Computed values

When a nearest-neighbor Cr_i–Al_Si pair in silicon (Si) is calculated with r2SCAN, the binding energy for Al_Si′ + Cr_i• -> (Al_Si–Cr_i)× (positive = bound) is 0.61 eV. We ran r2SCAN on Mg on Si's site next to Mg on Si's site in α-quartz SiO2 (space group P3221) (remark: Mg_Si–Mg_Si(-4) may not be converged; Mg_Si–Mg_Si can rearrange into a lower defect) and found that its binding energy for Mg_Si′′ + Mg_Si′′ -> (Mg_Si–Mg_Si)′′′′ (positive = bound) is -2.74 eV.